Simulation summary

[SevenNet-0 (machine-learned potential)] MoSi2-type AlAu2 (#139): min. optical phonon freq. at Γ (imag. as negative) = 46.80 cm⁻¹
[N12] SrMnF6 (R-3m): min. optical phonon freq. at Γ (imag. as negative) = 27.21 cm⁻¹
[SOGGA] PbSSeSn (#10): min. optical phonon freq. at Γ (imag. as negative) = -39.90 cm⁻¹
[DFT (r2SCAN)] LuNaO2 (#194): min. optical phonon freq. at Γ (imag. as negative) = 33.79 cm⁻¹, mean electronic dielectric constant ε_∞ = 3.417, n_∞ (orientational average) = 1.849, birefringence n_∥ − n_⊥ relative to the optic axis = -0.228
[PET-OMAD-S (machine-learned potential)] Au5Ta (#12): min. optical phonon freq. at Γ (imag. as negative) = 41.67 cm⁻¹
[DFT (PBEsol)] NbPt2 (#71): min. optical phonon freq. at Γ (imag. as negative) = 107.5 cm⁻¹, electron-phonon coupling strength λ = 0.377, electron mean free path (EMFP) at room temperature = 9.158 nm
[DFT (LDA)] NbPd (#123): min. optical phonon freq. at Γ (imag. as negative) = 148.4 cm⁻¹
[DFT (PBEsol)] Al2InNiTi3Zn2 (#38): min. optical phonon freq. at Γ (imag. as negative) = 102.8 cm⁻¹